When Ga₂CS [P4̄m2] is calculated with AM05, the CBM effective mass is 0.28 m_e.